{"compound": "N1 Zr1", "space_group": "#225", "system": "Y impurity, rich limits from the elemental reference phases or the onset of spontaneous vacancy formation, neglecting secondary compound phases", "method": "r²SCAN", "remark": "this method missed its lab check", "Q (V_Zr mechanism, equilibrium, Zr-rich, from the most stable site) [eV]": 6.57, "equilibrium activation energy Q for diffusion via Zr vacancies in the N-rich limit, measured from its lowest-energy site [eV]": 4.35}
{"compound": "C1 Zr1", "space_group": "#225", "system": "Re impurity, rich limits from the elemental reference phases or the onset of spontaneous vacancy formation, neglecting secondary compound phases", "method": "PBEsol on r2SCAN geometries", "remark": "the same calculation in r2SCAN missed its lab check; this route is in doubt", "Q (V_Zr mechanism, equilibrium, Zr-rich, from the most stable site) [eV]": 11.33, "equilibrium activation energy Q for diffusion via Zr vacancies in the C-rich limit, measured from its lowest-energy site [eV]": 10.36}
{"compound": "B2 Zr1", "space_group": "#191", "system": "V impurity, rich limits from the elemental reference phases or the onset of spontaneous vacancy formation, neglecting secondary compound phases", "method": "optB86b-vdW on r2SCAN geometries", "remark": "the same calculation in r2SCAN missed its lab check; may not be converged with the cell's size; this route is in doubt", "Q (V_Zr mechanism, equilibrium, Zr-rich, from the most stable site) [eV]": 10.59, "equilibrium activation energy Q for diffusion via Zr vacancies in the B-rich limit, measured from its lowest-energy site [eV]": 7.43}